Simulation summary

monoclinic K2IrOs3O12 (C2) was studied in r²SCAN, where its N(EF) including spin-orbit coupling equals 0.39 per eV per atom and its cohesive energy including spin-orbit coupling equals 4.91 eV atom⁻¹.
Within r²SCAN, tetragonal SrCu2Sn2 (P4/nmm) is found to have a N(EF) including spin-orbit coupling of 0.39 per eV per atom.